Compound & Symmetry & System & Functional & Remark & Result \\
\hline
gas-phase dissociative ionization e⁻ + HfMeF2 → HfMeF⁺ + F + 2 e⁻ & - & - & CCSD(T)//ωB97X-D3(BJ) & not checked against measurements & thermodynamic energy threshold E$_{thr}$ at 0 K 13.81 eV \\
reaction Al(CH3)2(Cp)* → Al(CH3)(Cp)* + CH3* on Al/Sc-terminated Al3Sc(111) & - & - & rev-vdW-DF2 & - & aluminum-carbon distance in the activated complex (bond being broken) 2.43 angstrom; ν$_{imag}$ of the transition state (magnitude, slab frozen) 166 cm⁻¹; Bader charge on the adsorbate in the transition state (net) -1.09 e; ZPVE correction to the forward barrier height -0.02 eV \\
gas-phase dissociation Mo(O)Et⁻ → MoO + C2H5⁻ & - & - & ωB97M-V//ωB97X-D3(BJ) & not checked against measurements; a ground state's spin is unsure & dissociation energy D_0 3.97 eV \\
substrate-free film with 6 layers of cations cut parallel to (100) from a theta-phase Al$_2$O$_3$ crystal (C2/m) & - & 1 NH$_3$ adsorbed per side per 33 Å², (2×1) surface unit cell, indices of the 11.8 × 2.9 × 5.6 Å bulk cell & LDA on r2SCAN+rVV10 geometries & not checked against measurements & E$_{surf}$ (mean of both faces, relative to the crystal and free NH3 at 0 K) 0.37 J/m^2; energy with respect to the bulk α phase (corundum, R$\bar{3}$c) and gas-phase NH$_3$ at 0 K 190.2 meV per cation; energy of the crystal that it was cut from relative to the bulk α (corundum, R-3c) phase 127.8 meV per cation; integral adsorption energy per NH$_3$, starting from the uncovered film (negative for exothermic uptake) -1.108 eV \\
TiCl4 adsorbed on bare β-Mo2N(001) & - & coverage 0.69 per nm², intact & r2SCAN+rVV10 & this method missed its lab check; the surface is metastable, as it has a lower form & E$_{ad}$ (negative values indicate attraction to the surface) -4.66 eV \\
In-Zn-O in the amorphous phase (In:Zn at. ratio 1:3) & - & Zn atom (bonded to 4 O; 2.56 Å from the defect) at interstitial H (charge +1; as a hydroxyl; nearest metals Zn at 2.5 Å, Zn at 2.5 Å, Zn at 2.6 Å, Zn at 2.6 Å and Zn at 2.6 Å) & HSE06 on r2SCAN geometries & such values missed their lab check; a learned potential made the glass; includes a lasting rearrangement of the glass; the sign means little, as η is near 1 & ⁶⁷Zn quadrupolar coupling constant C_Q -11.2 MHz \\
monolayer NbOCl$_2$ in the NbOI$_2$ structure & - & at +4% strain along the metal-oxygen chain axis with the other axis held, in a form with the cell's two metals shifted opposite ways, on the polar form's lattice & DFT-PBEsol & not checked against measurements & E − E$_{polar}$ 25.88 meV per 8-atom cell \\
bare TiN(100) slab & - & tricarbonyl(trimethylenemethane)ruthenium adsorbed on a full inhibitor layer of butyltrihydroxysilane (bound by Si(nBu)(OH)3 → SiC4H11O3* + ½ H2; 5.6 per nm²), less one molecule per cell,, lateral cell area: 1.78 nm² & rev-vdW-DF2//r2SCAN+rVV10 & not checked against measurements & energy change on adsorption of the intact molecule (negative if bound) -0.55 eV \\
SiC & F-43m & interstitial Na at the intrinsic stacking fault on (111), charge +1 & r2SCAN (VASP) & - & Q$_{Bader}$(Na), lowest-energy fault site 0.7 e; d$_{min}$(Na–C) at the minimum-energy site in the fault 2.089 angstrom; Bader charge on Na in the bulk-like region far from the fault 0.7 e; smallest sodium–carbon separation well away from the fault 1.988 angstrom \\
reaction 6 Pt(CH3)2(cod)(g) + 5 SiHCl3(g) → Pt6Si5(s) + 6 CH2CHCCH(g) + 12 C2H2(g) + 7 H2(g) + 12 CH3(g) + 15 HCl(g) & - & cod: 1,5-cyclooctadiene & r2SCAN+rVV10//rev-vdW-DF2 & this method missed its lab check, putting depositions too far uphill & electronic energy of reaction 70.68 eV; reaction free energy at 200 °C with each gas at 1 bar 33.42 eV; reaction free energy at 300 °C with each gas at 1 bar 26.85 eV; reaction free energy at 400 °C with each gas at 1 bar 20.24 eV \\
gas-phase dissociative electron attachment e⁻ + GeMe2Br → GeMe2⁻ + Br & - & - & PBE0-D3(BJ)//ωB97X-D3(BJ) & not checked against measurements & thermodynamic energy threshold E$_{thr}$ at 0 K 2.13 eV \\
amorphous mixed oxide of indium, gallium and zinc in the atomic proportions 1:3:2 & - & Ga atom (with a share of the trapped electrons; neighbours O at 1.82, 1.86 and 1.90 Å; nearest metal In at 2.60 Å; 3.54 Å from the defect) at an O vacancy holding one H (charge -1; as H on metal; the missing O was bonded to 1 In, 1 Ga and 1 Zn; nearest metals Zn at 1.8 Å, In at 2.3 Å, Ga at 2.8 Å, Zn at 3.2 Å and Ga at 3.5 Å) & DFT (r2SCAN) & such values missed their lab check; a learned potential made the glass; metals trap two of the electrons, and in HSE06 such forms are almost never as stable as charge +1; includes a lasting rearrangement of the glass; the sign means little, as η is near 1 & ⁷¹Ga QCC (C_Q) 12.8 MHz; asymmetry parameter of the nuclear quadrupole interaction 0.97 \\